According to DFT-r2SCAN, La2LiAsO6 (R-3) has a bulk modulus of 128 GPa.
According to DFT-r2SCAN, PaRu2Al (Fm-3m) has a bulk modulus of 193 GPa.
According to DFT-PBE, YWB2 (Pnma) has a bulk modulus of 189 GPa.
At the DFT-r2SCAN level, Li2B4O7 (C2) shows a bulk modulus of 54 GPa.
At the DFT-r2SCAN level, the copper gold silicide Cu5AuSi (R-3m) shows a bulk modulus of 144 GPa.
According to DFT-r2SCAN, V3Cr2Al2C3 (R-3m) (no spin) has a bulk modulus of 209 GPa.
According to r²SCAN+rVV10, the barium mercury selenide BaHg3Se4 (I222) has a bulk modulus of 32 GPa.
At the DFT-PBE level, the calcium iridium boride CaIr4B4 (P42/n) shows a bulk modulus of 223 GPa.